r2SCAN run on AlAgSe₂ (space group P4̄m2, #115) finished: E − E(I4̄2d ordering) = 37.14 meV atom⁻¹
PBEsol run on SnHgAs₂ (space group Cm, #8) finished: E − E(I4̄2d ordering) = 38.91 meV atom⁻¹
PBEsol run on AlLiO₂ (space group I4̄2d, #122), I4̄-type ordering finished: E − E(I4̄2d ordering) = 0.000 meV atom⁻¹
r2SCANh run on AlAgS₂ (space group Ama2, #40) (remark: doubtful: it includes the strain energy of another functional's geometry) finished: E − E(I4̄2d ordering) = 113.9 meV atom⁻¹
PET-OMat-S (machine-learned potential) run on BiGaPt₂Hf₂ (space group Pmn2₁, #31) finished: E − E(I4̄2d ordering) = 7.941 meV atom⁻¹
HSE06 run on CdSiAs₂ (space group Pmn2₁, #31) (remark: doubtful: it includes the strain energy of another functional's geometry) finished: E − E(I4̄2d ordering) = 100.4 meV atom⁻¹
PBEsol run on Al2PAs (space group P-4m2) finished: E − E(I4̄2d ordering) = 3.817 meV atom⁻¹
PBEsol run on ZnGeAs₂ (space group Aem2, #39) finished: E − E(I4̄2d ordering) = 24.59 meV atom⁻¹
CHGNet 0.3.0+D3(BJ) (machine-learned potential) run on CuAlS2 (space group P1) finished: E − E(I4̄2d ordering) = 24.68 meV atom⁻¹
SevenNet-0 (machine-learned potential) run on Ga₂AsSb (space group Amm2, #38) finished: E − E(I4̄2d ordering) = 5.448 meV atom⁻¹
HSE06 run on InAgTe₂ (space group Pmn2₁, #31) (remark: doubtful: it includes the strain energy of another functional's geometry) finished: E − E(I4̄2d ordering) = 60.74 meV atom⁻¹